First-principles data

crystal  symmetry  system  method  remark  result
non-crystalline InGaZnO₄  -  Zn atom (with a share of the trapped electrons; neighbours O at 2.08, 2.08, 2.08 and 2.30 Å; nearest metal Zn at 2.53 Å; 1.79 Å from the defect) at an O vacancy holding one H (charge -1; as H on metal; the missing O was bonded to 3 In and 1 Zn; nearest metals Zn at 1.5 Å, Zn at 1.7 Å, Zn at 1.8 Å, Zn at 2.4 Å and Zn at 3.2 Å)  LAK on r2SCAN geometries  such values missed their lab check; a learned potential made the glass; metals trap two of the electrons, and in HSE06 such forms are almost never as stable as charge +1; includes a lasting rearrangement of the glass  ⁶⁷Zn quadrupole coupling constant (C_Q) 14.3 MHz; asymmetry parameter η of the electric field gradient tensor 0.22
the reaction cyclo[C(CC)CHCHCHCH]* → CHCHCHCHCCC* on Mo(110)  -  -  rev-vdW-DF2  this method missed its lab check  barrier height from the adsorbed reactant to the transition state 0.93 eV
hydroxylated Y₂O₃ (bixbyite) (111), 3.1 bridging OH/nm^2  -  reaction O-H* + HfCl4 → O-HfCl3* + HCl (first ligand exchange), A = 1.94 nm² per surface cell  HSE06-D3(BJ)//r2SCAN+rVV10  r2SCAN+rVV10 missed its lab check on barriers; a barrierless path may exist; a lower path may exist; the saddle may be that of another motion  activation energy from the adsorbed state 1.69 eV; TS energy vs. separated reactants -2.24 eV
CaF2  Fm-3m  interstitial N  HSE06  a lower state may be missing; a further charge may be stable; the carriers may be the host's own; a charge may not be stable; this method missed its lab check  maximum stable charge state, q_max 3 e
Mo/N-terminated β-Mo₂N(001) with adsorbed CH₃C(CH₂)CH₂  -  -  RPBE//rev-vdW-DF2  the same calculation in rev-vdW-DF2 missed its lab check  ΔE_form (ref. CH₄(g) and H₂(g)) 3.58 eV
methylated amorphous SiO2 (a model of SiOCH), with 2.8 Si-CH3 and 1.4 OH per nm²  -  reaction OH* + BuCCH → C6H9* + H2O (BuCCH = 1-hexyne), 1.45 nm² cell  optB88-vdW//r2SCAN+rVV10  r2SCAN+rVV10 missed its lab check on barriers; one patch of a glass that a learned potential made; the slab may have a lower form  activation barrier from the adsorbed state 2.38 eV; apparent activation energy relative to the separated reactants 1.40 eV
amorphous In-Ga-Zn-O (In:Ga:Zn = 5:1:6)  -  O atom (of a hydroxyl; neighbours In at 2.15 Å (which has 5 O), In at 2.20 Å (6 O), Zn at 2.27 Å (5 O); H at 0.973 Å; 0.97 Å from the defect) at interstitial H (charge +1; as a hydroxyl; nearest metals Zn at 2.3 Å, In at 2.4 Å, In at 2.5 Å, Zn at 2.6 Å and In at 3.0 Å)  HSE06 on r2SCAN geometries  such values missed their lab check; a learned potential made the glass  ¹⁷O C_Q -5.22 MHz; asymmetry parameter η of the electric field gradient tensor 0.17
clean Si(001)-2x1  -  reaction GeH4(g) → GeH3* + H* (dissociative adsorption) at the two atoms of one dimer (bare Si and bare Si), A = 2.36 nm² per surface cell  transition-state theory on HSE06-D3(BJ)//r2SCAN+rVV10  r2SCAN+rVV10 missed its lab check on barriers  base-10 logarithm of the rate constant (s⁻¹) at 800 °C, with the adsorbed state as the initial state 10.6; base-10 logarithm of the rate constant (s⁻¹) at 1000 °C, with the adsorbed state as the initial state 10.9
AlN(101̄0) surface with each top-layer Al capped by one NH₂ and each top-layer N by one H  -  band of the bend of NH bonded to Al and Hf (mixed with the rock of NH2 bonded to Al; the lower in wavenumber of 2 such; one mode per cell) at the reacting site after the step N-H* + Hf(NMe2)4 → N-Hf(NMe2)3* + HNMe2, in-plane cell area of 0.9 nm²  rev-vdW-DF2  not checked against measurements; the product may have lower forms  integrated IR absorption intensity per cell, polarised along the surface normal 1.4 km/mol
gas-phase dissociative electron attachment e⁻ + Al(SiMe3)Cl2 → AlCl2 + SiMe3⁻  -  -  PBE0-D3(BJ)//ωB97X-D3(BJ)  not checked against measurements  thermochemical onset at 0 K 2.27 eV
bare copper(111)  -  reaction RuO4 → RuO3* + O* at a full inhibitor layer of methanethiol (bound by MeSH → CH3S* + ½ H2; 6.1 per nm²), less one molecule per cell,, at a gas pressure of 10 Pa, in a 1.48 nm² simulation cell  transition-state theory on optB88-vdW//r2SCAN+rVV10  not checked against measurements; an unconfirmed saddle; the inhibitors move aside, over an unknown barrier; with estimated vibrations  Arrhenius activation energy referenced to the adsorbed state at 250 °C 0.98 eV; log10 of the rate constant from the adsorbed state in s⁻¹ at 250 °C 3.8; decadic logarithm of the reverse reaction rate constant, k in s⁻¹, at 250 °C 12.6; log10 of the forward rate per site in s⁻¹ at 250 °C, ignoring the reverse reaction 3.7
entrance-channel complex of the gas-phase NbI₅ + AlCl₃ → NbClI₄ + AlCl₂I exchange reaction  -  spin singlet  r2SCAN-D4//ωB97X-D3(BJ)  not checked against measurements  enthalpy relative to the separated reactants at 298 K -56.2 kJ mol⁻¹